Calculated properties

Calculations on YbAg2Si2 in I4/mmm with phonons alone in r2SCAN, at 300 K yield a mean free path of conduction electrons at 300 K with the r2SCAN meta-GGA of 13.7 nm.
With phonons alone in r2SCAN, at 300 K, we obtain for Mg1 Pt7 in Fm-3m a mean free path of conduction electrons at 300 K with the r2SCAN meta-GGA of 6.5 nm.
Calculations on B2 Ru3 Y1 in P6/mmm with phonons alone in r2SCAN, at 300 K yield a mean free path of conduction electrons at 300 K with the r2SCAN meta-GGA of 3.3 nm.
Calculations on SrPtN in P42/mmc with phonons alone in r2SCAN, at 300 K yield a mean free path of conduction electrons at 300 K with the r2SCAN meta-GGA of 34.0 nm.
Calculations on NiCuAl2Si2 in P-4m2 with phonons alone in r2SCAN, at 300 K yield a mean free path of conduction electrons at 300 K with the r2SCAN meta-GGA of 28.8 nm.
Calculations on Ca2 H4 Rh1 in I4/mmm with phonons alone in r2SCAN, at 300 K yield a mean free path of conduction electrons at 300 K with the r2SCAN meta-GGA of 8.5 nm.
With phonons alone in r2SCAN, at 300 K, we obtain for Ba2 N1 Na3 in P-3m1 a mean free path of conduction electrons at 300 K with the r2SCAN meta-GGA of 14.2 nm.
With phonons alone in r2SCAN, at 300 K, we obtain for Ag2 Sc3 Tc1 in P4/mmm a mean free path of conduction electrons at 300 K with the r2SCAN meta-GGA of 5.6 nm.
With phonons alone in r2SCAN, at 300 K, we obtain for Si3 Ti1 Y1 in P63/mmc a mean free path of conduction electrons at 300 K with the r2SCAN meta-GGA of 12.5 nm.
Calculations on Be2 Cu3 Pd1 in P4/mmm with phonons alone in r2SCAN, at 300 K yield a mean free path of conduction electrons at 300 K with the r2SCAN meta-GGA of 14.4 nm.
With phonons alone in r2SCAN, at 300 K, we obtain for L12 MgPt3 a mean free path of conduction electrons at 300 K with the r2SCAN meta-GGA of 6.4 nm.
With phonons alone in r2SCAN, at 300 K, we obtain for I1 La3 P2 in Immm a mean free path of conduction electrons at 300 K with the r2SCAN meta-GGA of 7.7 nm.
Calculations on trinickel silicide in Pm-3m with phonons alone in r2SCAN, at 300 K yield a mean free path of conduction electrons at 300 K with the r2SCAN meta-GGA of 9.5 nm.
With phonons alone in r2SCAN, at 300 K, we obtain for Ca2Cu2Ga in Immm a mean free path of conduction electrons at 300 K with the r2SCAN meta-GGA of 8.9 nm.
With phonons alone in r2SCAN, at 300 K, we obtain for Al1 Ga2 Zr1 in I4/mmm a mean free path of conduction electrons at 300 K with the r2SCAN meta-GGA of 17.7 nm.
With phonons alone in r2SCAN, at 300 K, we obtain for Ca2 Pd3 in Immm a mean free path of conduction electrons at 300 K with the r2SCAN meta-GGA of 22.3 nm.
With phonons alone in r2SCAN, at 300 K, we obtain for Li2SrAl4 in R-3m a mean free path of conduction electrons at 300 K with the r2SCAN meta-GGA of 6.1 nm.
With phonons alone in r2SCAN, at 300 K, we obtain for As1 C1 Ta2 in P63/mmc a mean free path of conduction electrons at 300 K with the r2SCAN meta-GGA of 7.9 nm.
Calculations on Al1 Be1 Ir2 in Fm-3m with phonons alone in r2SCAN, at 300 K yield a mean free path of conduction electrons at 300 K with the r2SCAN meta-GGA of 42.9 nm.
With phonons alone in r2SCAN, at 300 K, we obtain for As1 Cu1 N1 Sr1 in P4/nmm a mean free path of conduction electrons at 300 K with the r2SCAN meta-GGA of 11.7 nm.
Calculations on Al1 N1 Ti2 in P63/mmc with phonons alone in r2SCAN, at 300 K yield a mean free path of conduction electrons at 300 K with the r2SCAN meta-GGA of 8.3 nm.
Calculations on Ba2 Cu2 K3 in P-6m2 with phonons alone in r2SCAN, at 300 K yield a mean free path of conduction electrons at 300 K with the r2SCAN meta-GGA of 16.8 nm.
With phonons alone in r2SCAN, at 300 K, we obtain for Al5 Pd1 in I4/mcm a mean free path of conduction electrons at 300 K with the r2SCAN meta-GGA of 13.4 nm.
With phonons alone in r2SCAN, at 300 K, we obtain for H3 Li2 Pt2 in Pmmm a mean free path of conduction electrons at 300 K with the r2SCAN meta-GGA of 29.8 nm.